Calculated properties

Ba2MgSi2O7 (P-421m) by r2SCAN -> G-modulus 44 GPa, E 113 GPa
Ba12MgAu7(01-12) slab (R-3) by r2SCAN -> E_surf 0.4 J/m^2
Hg8Cd3CrTe12(0 1 0) slab (P1) by r2SCAN+rVV10 -> E_surf 0.3 J/m^2
ordered BaCd0.125Zn1.875O3 (Fmm2) by r2SCANh -> average volume per atom 13 Å³ per atom